Formula  Space group  Theory  Calculated least direct gap [eV]  Density [g/cm³]
cubic Mg3NiO4  Pm-3m, No. 221  HSE06 hybrid DFT  5.49  4.42